We ran PBEsol ΔSCF on r2SCAN+rVV10 geometries on a surface Zr atom (bonded to 7 O, and to N of the adsorbate; 1.4 Å below the adsorbate-free surface's top heavy atom) beside the adsorbed product of the step O-H* + Ta(NMe2)5 → O-Ta(NMe2)4* + HNMe2 on hydroxylated monoclinic ZrO₂ (001) facet with 7.5 μ-OH groups per nm² (coverage 0.93 per nm²) (remark: its lab check passed, but had no case like this; its calibration, in a metal, may not carry over; the product may have lower forms; less sure for a transition metal in a compound) and found that its BE(Zr 3d5/2) relative to E_vac of the surface prior to adsorption (single-line experimental calibration) is 186.22 eV.